DFT results

When Li3InV2O8 (space group No. 1) is calculated with r2SCAN meta-GGA, the bulk modulus is 54 GPa.

We ran DFT-LDA on TiPd3 (space group P63/mmc) and found that its bulk modulus is 226 GPa.